Calculated properties

[r2SCAN on HSE06 geometries] anatase TiO2, Y-for-Ti substitution, charge 0, spin 1/2, about C2v symmetry, nucleus: Ti with 6 O at 1.82 to 2.14 Å, 2.14 Å from the atom with the most spin, mean of 2 alike (remark: a lower, rearranged state exists; in a test radical the isotropic part was over 25% off the all-electron value): isotropic hyperfine parameter a for ⁴⁷Ti = 3.95 MHz, ⁴⁷Ti anisotropic hyperfine coupling b (A∥ = a + 2b) = -0.17 MHz